| Formula | Symmetry | Case | Method | Remark | Change in rigid work of separation per W atom relative to the pure crystal [eV] | Critical cleavage stress σc for rigid separation [GPa] | Relative shift of the maximum traction from the pure-crystal value [%] |
|---|---|---|---|---|---|---|---|
| titanium mononitride | Fm-3m, No. 225 | cleavage along a (100) plane doped with W at Ti sites, 2.79 W/nm² (1 per 4 in-plane primitive cells), charge-neutral cell, cleaved between planes 2.12 Å apart, Ti and N in the outermost layer of both faces | DFT (r2SCAN) | not checked against measurements | 0.13 | 33.8 | 5.7 |